HSE06 gives Sn2Pd2Y(100) surface [P4/nmm, No. 129] (4.4 Å thin film) a work function of 4.11 eV. HSE06 gives CrW(001) surface [Imma, No. 74] (4.3 Å thin film) a work function of 4.74 eV. r2SCAN+rVV10 predicts that LiO3(100) surface [Imm2, No. 44] (4.1 Å thin film) has a work function of 5.36 eV. PBEsol gives NiCo2Fe2(100) surface [I4mm, No. 107] (6.1 Å thin film) a work function of 4.44 eV. OFR2 gives a film with its surfaces parallel to the (001) planes of InPdMg3 (slab thickness of about 9 Å, surface indexed in the ordered cell) a work function of 3.98 eV. vdW-DF-cx predicts that Cu5Co2(100) surface [C2/m, No. 12] (8.2 Å thin film) has a work function of 4.67 eV. HISS predicts that a film with its surfaces parallel to the (110) planes of Ir2Sc3Mg (thickness ≈ 9 Å, indices referred to the ordered cell, Ni substituted for the outermost Ir) (remark: doubtful: this k-mesh is coarse for a metal) has a work function of 3.60 eV. r2SCAN gives BiPd5Mg4(110) surface [P4/mmm, No. 123] (9.1 Å thin film) a work function of 4.13 eV. LDA gives AlCo2Ge2(0001) surface [P-3m1, No. 164] (9.4 Å thin film) a work function of 4.86 eV. HSE06 gives a (100) film of Fe2CoPdNi2 (about 11 Å thick (on the ordered crystal's own axes), with Mn for the outermost Ni) a work function of 3.68 eV. PBEsol predicts that the (10-10) surface of Sc4Au3Ge [R-3m] (5.5 Å film) has a work function of 3.56 eV. LDA gives Zn4IrY5(110) surface [P4/mmm, No. 123] (4.9 Å thin film) a work function of 2.81 eV. r2SCAN predicts that CuKFCl2(100) surface [I4/mcm, No. 140] (7.0 Å thin film) has a work function of 6.56 eV. PBEsol predicts that Ir5VNb4(110) surface [P4/mmm, No. 123] (6.0 Å thin film) has a work function of 4.69 eV. PBEsol predicts that a film with its surfaces parallel to the (100) planes of Al3Mn (~9 Å thick, outermost Al replaced by Ga) has a work function of 4.12 eV. LDA predicts that a 2D sheet of Ni2AsSe2 [P63/mmc, No. 194] (4-layer slab) has a work function of 5.33 eV.